YFePdSi2 (100) (No. 119), thickness t = 11.8 Å by hybrid DFT (HSE06) (remark: doubtful: it includes the strain energy of another functional's geometry) -> surface energy 1.0 J/m2